compound	symmetry	system	functional	remark	result
Mo<sub>26</sub>Sn	Im-3m	dilute solid solution of tin	r2SCAN meta-GGA	-	enthalpy of solution of the dopant 0.60 eV; dopant ΔH<sub>sol</sub> at saturation 0.60 eV; impurity relaxation volume Ω<sub>rel</sub> 3.9 Å3; vacancy–solute binding energy E<sub>b</sub> 0.59 eV
CsNaLi<sub>6</sub>Si<sub>8</sub>O<sub>20</sub>	P-1	-	r2SCAN+rVV10	-	ρ 2.61 g cm⁻³; energy relative to the most stable decomposition products 30 meV/atom; energy of cohesion 5.79 eV per atom
Sc<sub>5</sub>Ti<sub>4</sub>N<sub>7</sub>	C2/m	-	DFT-LDA	-	G 148 GPa; Young's modulus E 357 GPa
Tl<sub>3</sub>ScIn<sub>2</sub>Se<sub>6</sub>	P-3m1	-	r2SCAN+rVV10	-	formation energy from the elements -0.92 eV per atom
AgIn<sub>7</sub>Ge<sub>7</sub>O<sub>24</sub>(SO<sub>4</sub>)	P1	(001) slab	r2SCAN meta-GGA	may be polar	γ<sub>surf</sub> 0.85 J/m2
In2Ti4N3	R-3m	-	r2SCAN meta-GGA	-	ρ 6.49 g cm⁻³; energy relative to the most stable decomposition products 31 meV/atom; energy of cohesion 5.59 eV per atom; electronic density of states at the Fermi level N(E<sub>F</sub>) 0.37 per eV per atom
CaAl<sub>3</sub>C<sub>2</sub>N	P6<sub>3</sub>/mmc	-	r2SCAN meta-GGA	-	compression modulus 150 GPa
BiAlS<sub>3</sub>	Pm	-	r2SCAN+rVV10	-	ρ 4.39 g cm⁻³; energy of cohesion 3.90 eV per atom